Calculated properties

* thermal ALD of ScSi on Sc/Si-terminated ScSi(010) (axes c < a < b) from Sc(MeCp)3, then SiH4, then H2, doses: 10 Pa for 2 s then 100 Pa for 10 s then 100 Pa for 10 s, with 5 s purges: a mean-field microkinetic model on optB88-vdW//rev-vdW-DF2 (worse than guessing on published processes) (remark: this model missed its lab check; the model has no silicide that is richer in Si; growth from the precursor alone may be false; the precursor already loosens a ligand as it lands; the model has no sink for the precursor's carbon, so any that stays limits growth; no growth of ScSi, with solid SiC favoured; that may be false, as this functional puts deposition too far uphill) net Sc gain per ALD cycle at a substrate temperature of 200 °C 0.00 atoms/nm²